At the HSE12s level, hexagonal diamond silicon(10-11) surface in P6_3/mmc (7.3 Å film, hydrogen-capped) shows a CBM depth below vacuum of 3.47 eV.
At the optB88-vdW level, Cd3ZnS3Se(010) surface in Cm (6.1 Å film) shows a CBM depth below vacuum of 4.24 eV.
At the DFT (LDA) level, a nanosheet of LiCdI3 in C2/m (1 layer) shows a CBM depth below vacuum of 3.68 eV.
At the r²SCAN+rVV10 level, MgZnTe2(110) surface in I-42d (6.7 Å film) shows a CBM depth below vacuum of 3.43 eV.
At the hybrid DFT (HSE06) level, In2MnZr2S6(010) surface in C2/m (16.3 Å film) (remark: not the ground state) shows a CBM depth below vacuum of 4.10 eV.
At the r²SCAN+rVV10 level, RbNbCl6(11-20) surface in R-3m (14.4 Å film) shows a CBM depth below vacuum of 5.32 eV.
At the HSE12s level, Ti2VO6(100) surface in Pnnm (4.7 Å film) (remark: doubtful: this k-mesh is coarse for a metal) shows a CBM depth below vacuum of 4.89 eV.
According to DFT (r2SCAN), the (11-20) surface of CdGa4Sb4S in R3m (8.6 Å film) has a CBM depth below vacuum of 3.87 eV.
At the hybrid DFT (HSE06) level, the (11-20) surface of InAlAs2 in P3m1 (8.3 Å film) shows a CBM depth below vacuum of 3.58 eV.
At the r²SCAN+D3(BJ)-ATM level, In2PAs(010) surface in Cm (8.5 Å film) shows a CBM depth below vacuum of 3.91 eV.
According to HISS, a (110)-oriented film of In2PSb (about 9 Å thick) has a CBM depth below vacuum of 3.72 eV.
At the DFT (PBEsol) level, Cu2SiO3(110) surface in Cmc2_1 (14.0 Å film) shows a CBM depth below vacuum of 4.99 eV.
At the DFT (r2SCAN) level, the (001) facet of GaSb (gallium antimonide) in P4_2/mnm (6.5 Å film) shows a CBM depth below vacuum of 4.83 eV. In experiments on GaSb (cubic, F-43m), the electron affinity is 4.06 eV (300 K).
According to r²SCAN-L, a nanosheet of NbSe2IBr in P-1 (4 layers) has a CBM depth below vacuum of 4.08 eV.
At the rev-vdW-DF2 level, titanium substituting for hafnium in a sheet of HfS2 (hafnium disulphide) (25% Ti) shows a CBM depth below vacuum of 5.80 eV.
According to DFT (PBEsol), a neutral chlorine vacancy in a sheet of CaOCl (24-atom cell) (remark: doubtful) has a CBM depth below vacuum of 5.59 eV.
According to rev-vdW-DF2, a nanosheet of Hf3ZrS8 in R-3m (1 layer) has a CBM depth below vacuum of 5.38 eV.
According to HISS, AgNbSe3(100) surface in Cmcm (3.5 Å film) (remark: doubtful: this k-mesh is coarse for a metal) has a CBM depth below vacuum of 4.95 eV.
At the DFT (PBEsol) level, BaAgSbSe3(010) surface in P2_1/m (10.6 Å film) shows a CBM depth below vacuum of 3.53 eV.
According to hybrid DFT (HSE06), a nanosheet of In2SiS3 in P-1 (1 layer) has a CBM depth below vacuum of 2.49 eV.
According to mBEEF, Mg2SeTe(110) surface in P4/mmm (11.4 Å film) has a CBM depth below vacuum of 3.91 eV.
According to vdW-DF2, the (010) surface of CdHg2SeTe2 in Cmc21 (11.7 Å film) has a CBM depth below vacuum of 4.94 eV.
According to hybrid DFT (HSE06), Ga2AlSb3(100) surface in Cmc2_1 (6.5 Å film) has a CBM depth below vacuum of 4.20 eV.
According to r²SCAN+rVV10, the (110) facet of ZnTiO3 (zinc metatitanate) in Cmc2_1 (11.8 Å film) has a CBM depth below vacuum of 4.32 eV.
According to vdW-DF2, a sheet of YFBr2 in Immm (2 layers) has a CBM depth below vacuum of 4.08 eV.
According to r²SCAN+D4, a nanosheet of LaI3 (lanthanum triiodide) in Cmcm (3 layers) has a CBM depth below vacuum of 3.89 eV.
According to PBEsol+D3, the (100) facet of CuInS2 (copper indium sulfide) in Pnma (19.2 Å film) has a CBM depth below vacuum of 5.04 eV. Experiment gives CuInS2 (chalcopyrite, I-42d) an electron affinity of 4.04 eV.
According to DFT (LDA), a (100)-oriented film of Mg2TaN3 (about 10 Å thick ({11-20} on the underlying hexagonal axes), with Zn for the outermost Mg) has a CBM depth below vacuum of 3.88 eV.
According to DFT (LDA), the (010) facet of BiTaO4 (bismuth tantalate) in Cm (7.9 Å film) has a CBM depth below vacuum of 3.75 eV.
According to hybrid DFT (HSE06), the (100) surface of Cd2HgTe3 in Cmc21 (13.8 Å film) has a CBM depth below vacuum of 3.93 eV.
According to DFT (r2SCAN), the (001) surface of scheelite-type ScVO4 in I41/a (13.2 Å film) has a CBM depth below vacuum of 5.34 eV.
At the hybrid DFT (HSE06) level, MgHg3Te4(11-20) surface in R3m (4.6 Å film) shows a CBM depth below vacuum of 3.38 eV.